Calculations on an O vacancy in RbZn₄(BO₃)₃ [P2/c] (at (0.04, 0.25, 0.89), Wyckoff 4g, synthesis conditions most conducive to this defect) with r²SCAN with HSE06 band edges (remark: further charges may be stable) yield a formation energy with Fermi level in mid gap of 1.79 eV.
Calculations on the H interstitial in BaIn₂O₄ [P2₁/c] with HSE06 yield a transition level above valence band (+1/0) of 2.78 eV and a transition level below conduction band (+1/0) of 0.00 eV.
With r²SCAN+rVV10 with HSE06 band edges, we obtain for Y vacancy in LaYTe3 [Cmcm] (in the growth that favours it most) a formation energy with Fermi level in mid gap of 2.09 eV.
With r²SCAN+rVV10, we obtain for the (100) surface of Cs₂PdI₂Br₄ [I4/mmm] (outermost layer 2 Br, subsurface Cs₂PdI₂, from the bulk band edges) an electron affinity of 5.88 eV.
With HSE06, we obtain for ThS2Br2 [P-1] a calculated layer band gap of 3.34 eV.
Calculations on a Sc-on-Hf substitution next to an O vacancy in baddeleyite-type HfO₂ with PBE0 yield a transition level above valence band (+2/+1) of 0.62 eV, a transition level above valence band (+1/0) of 4.42 eV, a transition level above valence band (0/-1) of 4.91 eV and a transition level above valence band (-1/-2) of 5.97 eV.
Calculations on V₂O₅ [P2₁/c] with r²SCAN+rVV10 yield a calculated layer band gap of 2.79 eV.
Calculations on the (101) surface of CaAgSb [Pnma] (ending in Sb over Ca, from the bulk band edges) with r2SCAN yield an ionization energy of 3.01 eV.
With HSE06, we obtain for the (10-10) surface of Y3CuSnS7 [P63] (ending in half a plane of Cu over S, from the bulk band edges) an electron affinity of 3.93 eV.
Calculations on the (101) surface of ZnBeTe₂ [I-42d] (outermost layer half a plane of Te, subsurface Zn, from the bulk band edges) with HSE06 yield an ionization energy of 6.11 eV.
Calculations on Ag₂O₃ [Fdd2] with r²SCAN with HSE06 band edges yield a p type limit above valence band of 0.68 eV and a n type limit below conduction band of -1.26 eV.
With HSE06, we obtain for the (110) surface of beta-Li₃TaO₄ [C2/c] (outermost layer Li₂O₂, subsurface Li, from the bulk band edges) an electron affinity of 0.73 eV.